orthorhombic Ag<sub>2</sub>HgSiS<sub>4</sub> in Pmn2<sub>1</sub>
functional: SCAN
electron effective mass: 0.19 m_e

monoclinic HfPt<sub>2</sub>S<sub>6</sub> (hafnium platinum sulfide) in C2/m
functional: vdW-DF-cx
electron effective mass: 0.60 m_e

monoclinic C<sub>30</sub>H<sub>18</sub> in P2<sub>1</sub>/c, at 2 GPa
functional: SCC-DFTB+LJ (tight binding)
remark: doubtful
electron effective mass: 6.45 m_e

trigonal Ga<sub>5</sub>Al<sub>3</sub>Te<sub>3</sub>Se<sub>5</sub> in P3m1, at 2 GPa
functional: MVS
electron effective mass: 0.54 m_e

rhombohedral BiAgSeTe in R-3m
functional: DFT (r2SCAN)
electron effective mass: 0.14 m_e

monoclinic CsKLiSb (cesium potassium lithium antimonide) in P2<sub>1</sub>/m
functional: DFT (LDA)
electron effective mass: 0.17 m_e

SnO2 in I4/m
functional: DFT (r2SCAN)
electron effective mass: 0.31 m_e
observed: SnO2 (P42/mnm): electron mass 0.3 m_e (density-of-states)

Ga4AlAsN6 in R3
functional: r2SCAN+rVV10
electron effective mass: 0.31 m_e